Calculated properties

ZrTi3Si3Ge [Pm] by r2SCAN+rVV10 => near-Fermi-level density of states (DOS, window half-width ≈ 0.2 eV) 0.260 states/eV per atom
ZrMgLi2O4 [I-4m2, tetragonal], +1.6% uniaxial deformation along [001], cell otherwise fixed by DFT (PBEsol) (remark: without LO-TO splitting) => top zone-centre optical mode 532 1/cm
RbGeI3 [P21/m, monoclinic] by DFT (PBEsol) => hole eff. mass (directional harmonic avg.) 0.740 m₀
Fe2TiO5 [Cmc21] by DFT (PBE) => electron effective mass m* 2.07 m₀
Bi6Te5Se [P3m1], +2% uniaxial strain along [1-100], other dimensions held by HSE06@PBE (remark: doubtful: the gap is so narrow that the bands may be crossed or inverted) => theoretical band gap 0.1 eV
Nb2S3Se [P-6m2, hexagonal], P-6m2 site ordering, fraction of unlike pairs = 20% by GFN1-xTB (tight binding) => theoretical band gap 0.0 eV
In2AuPtGe2 [R-3m, rhombohedral] by RPBE => near-Fermi-level density of states (DOS, window half-width ≈ 0.2 eV) 0.396 states/eV per atom
Ge9Si2C5 [Pm, monoclinic] by DFT (LDA) => near-Fermi-level density of states (DOS, window half-width ≈ 0.4 eV) 0.270 states/eV per atom